First-principles data

crystal; space group; case; functional; result
Ti6TaAlC4; P-6m2; -; DFT (r2SCAN); density of states N(E) averaged over approximately E_F ± 0.4 eV 0.451 states/eV per atom
NiAg2Cu4; I4mm; neutral Ni vacancy, 35-atom cell; hybrid DFT (HSE06); density of states N(E) averaged over approximately E_F ± 0.4 eV 0.246 states/eV per atom
Pd8In2Bi; Cmmm; -; HISS; density of states N(E) averaged over approximately E_F ± 0.4 eV 0.191 states/eV per atom
Mg6Sn5Bi; C2/m; -; DFT (PBEsol); density of states N(E) averaged over approximately E_F ± 0.4 eV 0.419 states/eV per atom
HfTiTaPd; P4mm; -; DFT (r2SCAN); density of states N(E) averaged over approximately E_F ± 0.4 eV 0.867 states/eV per atom
TiW7; Im-3m; Mg at the Ti position (Mg(Ti)), sublattice concentration 1/4; r2SCAN+SOC; density of states N(E) averaged over approximately E_F ± 0.4 eV 0.510 states/eV per atom
ordered Ta3W0.5Mo0.5; I4/mmm; neutral antisite Mo on the W sublattice (Mo(W)), 32-site supercell; HSEsol; density of states N(E) averaged over approximately E_F ± 0.4 eV 0.899 states/eV per atom
LaZnSi; P63/mmc; neutral La vacancy defect (v(La)) (site 2 of 2), 36-site supercell; vdW-DF-cx; density of states N(E) averaged over approximately E_F ± 0.4 eV 0.572 states/eV per atom
RhCu2Al3; P-3m1; neutral Al-on-Rh antisite, 36-atom cell; hybrid DFT (HSE06); density of states N(E) averaged over approximately E_F ± 0.4 eV 0.207 states/eV per atom
HfNbCr4; F-43m; Co at the Cr position (Co(Cr)), sublattice concentration 1/16; hybrid DFT (HSE06); density of states N(E) averaged over approximately E_F ± 0.4 eV 0.529 states/eV per atom
CoPd2PtSe6; R-3; -; hybrid DFT (HSE06); "density of states N(E) averaged over approximately E_F ± 0.4 eV 0.367 states/eV per atom; polycrystalline shear modulus in the Voigt-Reuss-Hill approximation 24.02 GPa; Young's modulus E in the Hill approximation 64.62 GPa; elastic stiffness constant C11 134.1 GPa; elastic stiffness constant C12 58.34 GPa; elastic stiffness constant C13 48.17 GPa"
In2CuMnS4; I-42m; -; vdW-DF-cx; "density of states N(E) averaged over approximately E_F ± 0.4 eV 0.331 states/eV per atom; spin polarization P close to the Fermi level -66.98 %; maximum local spin moment 3.830 μ_B"
TaNb2Mo5; I4/mmm; Zr substituting for Nb, 1 in 8; DFT (r2SCAN); density of states N(E) averaged over approximately E_F ± 0.4 eV 0.591 states/eV per atom
IrB3; P63/mmc; -; r2SCAN+D3(BJ)+SOC; density of states N(E) averaged over approximately E_F ± 0.4 eV 0.364 states/eV per atom
ZrTaMo2S8; P-6m2; As substituting for S (site 1 of 4), 1 in 32; rev-vdW-DF2; density of states N(E) averaged over approximately E_F ± 0.4 eV 0.334 states/eV per atom
HfTi2TaN4; Pmm2; neutral Hf vacancy defect (v(Hf)), 32-site supercell; mBEEF; density of states N(E) averaged over approximately E_F ± 0.4 eV 0.311 states/eV per atom